Within ωB97X-D3(BJ), the gas-phase abstraction TaF5 + CH3 → TaF4 + CH3F is found to have a new C–F bond length in the second product of 1.39 angstrom, a Mayer bond order of the second product's new carbon–fluorine bond of 0.86 and a q_Hirshfeld(C) in product 2 of -0.01 e.